Calculated properties

We ran HSE on a Fe substitutional on Ga neighboring a Cd substitutional on Ga in hexagonal gallium nitride (charge 0, spin 2, about C1 symmetry, nucleus: Ga with 4 N at 1.93 to 1.97 Å, 3.19 Å from the atom with the most spin) (remark: the isotropic part lacks core polarization) and found that its isotropic hyperfine parameter a(⁶⁹Ga) is 13.2 MHz and its Ga-69 dipolar hyperfine constant A_dip (A∥ = A_iso + 2A_dip) is 1.34 MHz.

We ran PBEsol on HSE06 geometries on Tc on Ga's site in beta-Ga2O3 in C2/m (charge +2, spin 1, on the Ga site with 6 O at a mean 2.00 Å, about C1 symmetry, nucleus: Ga with 4 O at 1.82 to 1.87 Å, 3.39 Å from the atom with the most spin) (remark: the isotropic part lacks core polarization) and found that its isotropic hyperfine parameter a(⁶⁹Ga) is 30.7 MHz and its Ga-69 dipolar hyperfine constant A_dip (A∥ = A_iso + 2A_dip) is 2.28 MHz.